crystal & space group & method & net moment [μB per atom] \\
\hline
Ba$_{3}$InN$_{3}$ & P6$_{3}$/m & r2SCAN meta-GGA & 0.00 \\
MgAl$_{2}$Nb$_{4}$O$_{10}$ & Pnnm & r2SCAN meta-GGA & 0.00 \\